Computed values

| Compound | Space group | Theory | net spin moment [μ_B/atom] |
|---|---|---|---|
| indium gallium sulfide (InGa2S4) | Imm2, No. 44 | r2SCAN+rVV10 | 0.0 |